substitutional Al on an Ga site near the amorphous SiO2/amorphous InGaZnO4 interface (6.4 Å into the a-InGaZnO4 from interface 1) was studied in TASK (remark: one site in one model; shallow levels aren't counted), where its stable charge across the gap of amorphous InGaZnO4 equals 0.00 e. the Si adatom on Ru/Si-terminated Pnma Ru2Si(010) (ideal cut) was studied in r2SCAN + transition-state theory with r2SCAN vibrations (remark: this method missed its lab check on pure metals' adatoms; this ideal face wouldn't be stable in equilibrium), where its log10 of the defect's own diffusion coefficient in cm²/s at 300 °C (along [100]) equals -7.9. outward O diffusion at NiSi(111) (Ni/Si termination) (axes b < a < c, the most weakly bound atom of an adsorbed layer of 5.2 O atoms/nm² (4 per cell), with the others left on the surface, from its most stable site 2.15 to 4.3 Å deep to that up to 2.15 Å deep) was studied in r2SCAN+rVV10 + harmonic transition-state theory on rescaled rev-vdW-DF2 geometries and vibrations (remark: not checked against measurements; the layer reconstructs the surface, and other reconstructions may be lower; a lower route may have been missed), where its log10 of the rate constant in s⁻¹ (200 °C) equals 2.0, its log10 of the rate constant in s⁻¹ (300 °C) equals 4.0 and its log10 of the rate constant in s⁻¹ (400 °C) equals 5.3. S at the O position complexed with H in an interstitial position in monoclinic gallium oxide (charge +1, at a 3-fold site of O, C1 symmetry, local vibrational mode: the 2nd highest of 2, a bend or wag of H across its bond to O) was studied in r2SCAN (remark: the structure may be metastable in r2SCAN), where its isotope shift of the harmonic wavenumber (¹⁸O in place of ¹⁶O at an O 0.98 Å from the defect's H) equals -2.5 cm-1. Within harmonic transition-state theory on rev-vdW-DF2, I atom transfer from adsorbed TaI3 to the Al-terminated Al3Ta(110) surface, leaving TaI2* (remark: this method missed its lab check on barriers) is found to have a log10 of the forward rate constant in s⁻¹ (200 °C) of 8.1, a log10 of the forward rate constant in s⁻¹ (300 °C) of 8.8, a log10 of the forward rate constant in s⁻¹ (400 °C) of 9.3 and a log10 of the backward rate constant in s⁻¹ (300 °C, per site at unit coverages) of 8.8. Within PBE0-D3(BJ), the gas-phase reaction SbH2(NHtBu) → SbH2(NH2) + Me2C=CH2 is found to have a magnitude of the transition state's imaginary frequency of 1195 cm-1, a C-H distance in the transition state (breaking bond) of 1.688 Å, a N-C distance in the transition state (breaking bond) of 1.577 Å and a N-H distance in the transition state (forming bond) of 1.143 Å. Within r2SCAN+rVV10 on r2SCAN geometries, Ru interstitial in a-Si3N4 (ensemble mean over amorphous models, lowest-energy site in each) (remark: not checked against measurements; a learned potential made the glass; the guest binds to a flaw of the glass in some cells) is found to have a transition level above valence band (+2/+1) of 0.54 eV, a transition level above valence band (+1/0) of 1.21 eV and a transition level above valence band (0/-1) of 1.88 eV. An O atom (neighbours Ga at 1.91 Å (which has 4 O), Zn at 2.08 Å (4 O), In at 2.25 Å (5 O), In at 2.31 Å (5 O); 2.26 Å from the defect) at an O vacancy (charge +2; the missing O was bonded to 1 In and 2 Ga; nearest metals In at 2.2 Å, Ga at 2.2 Å, Ga at 2.3 Å, In at 3.4 Å and Zn at 3.4 Å) in amorphous indium gallium zinc oxide with an atomic ratio of In:Ga:Zn = 2:3:1 was studied in HSE06 on r2SCAN geometries (remark: such values missed their lab check; a learned potential made the glass), where its quadrupole coupling C_Q of ¹⁷O equals -3.06 MHz and its field-gradient asymmetry η equals 0.89.